First-principles data

crystal & symmetry & theory & remark & formation enthalpy [eV per atom] \\
\hline
AlSn3C3N & Pm & GGA-PBEsol & - & 0.4 \\
ordered Hf0.75Ti0.25N & Cmmm, No. 65 & HSE06 hybrid DFT & - & -1.8 \\
ordered Ta0.5Nb0.5C & Pmmn, No. 59 & MACE-MPA-0 (machine-learned potential) & - & -0.6 \\
Y6As2PSb3 & C2/m & HSE06 hybrid DFT & - & -1.6 \\
NiAuTe & P4/nmm & GGA-PBEsol & - & 0.0 \\
InGaSe2Te & Cm & PET-OMat-S+D3(BJ) (machine-learned potential) & - & -0.4 \\
YRhCuSi2 & I-4m2, No. 119 & HSE06 hybrid DFT & - & -0.9 \\
Pb3Ge5 & Pmm2, No. 25 & DFT-LDA & doubtful: it includes the strain energy of another functional's geometry & 0.2 \\
IrB & P63/mmc & r²SCAN+SOC & - & -0.2 \\
K4AuHCl2 & P2/m, No. 10 & MACE-MPA-0 (machine-learned potential) & - & -1.1 \\
ordered Cd0.25Hg0.75S0.25Te0.75 & Amm2, No. 38 & OFR2 & - & -0.2 \\
Zn2CdSe2Te & Cmc21 & HSE06 hybrid DFT & - & -0.7 \\
Rb2InScS4 & P-3m1, No. 164 & GGA-PBEsol & - & -1.4 \\
Ga2AlAsTe3 & Cm, No. 8 & SG4 & - & -0.3 \\
CaAg2In & P4/mmm, No. 123 & vdW-DF-cx & - & -0.2 \\
ZnIn2GeN4 & I-42m, No. 121 & DFT-LDA & doubtful: it includes the strain energy of another functional's geometry & -0.3 \\
ordered Sc0.25In0.25Al0.5N & Cm, No. 8 & GGA-PBEsol & - & -1.0 \\
Sr2Ge & Fm-3m, No. 225 & AM05 & - & -0.6 \\
TaZnPtNi & I-4m2, No. 119 & r2SCAN meta-GGA & - & -0.4 \\
CaS2 & I4/mcm, No. 140 & DFT-LDA & - & -1.6 \\
MgCdPd3Si & R3m, No. 160 & GGA-PBEsol & - & -0.6 \\
GaAl2NP2 & Cm, No. 8 & HSE06 hybrid DFT & doubtful: it includes the strain energy of another functional's geometry & -0.7 \\
AgCu2VSe4 & P-42m, No. 111 & r2SCAN meta-GGA & - & -0.5 \\
GaAlAsN & P3m1, No. 156 & DFT-LDA & - & -0.3 \\
Y2SbO2 & I4/mmm, No. 139 & GGA-PBEsol & - & -2.8 \\
MgZr3As & Pm-3m, No. 221 & HSE06 hybrid DFT & - & -0.1 \\
BaPbCu4O6 & C2/m, No. 12 & GGA-PBEsol & - & -1.0 \\
Lu3GeSe2 & Immm, No. 71 & optB88-vdW & - & -1.5 \\
Pb2Sn3HgS6 & Cm, No. 8 & HSE06 hybrid DFT & - & -0.4 \\
Re2MoS4SeTe & Cm, No. 8 & vdW-DF & doubtful: it includes the strain energy of another functional's geometry & -0.4 \\
LaScCu2 & Fm-3m & PET-OMAD-S (machine-learned potential) & - & -0.1 \\
BeZn3Se4 & P-43m, No. 215 & r2SCAN meta-GGA & - & -0.9 \\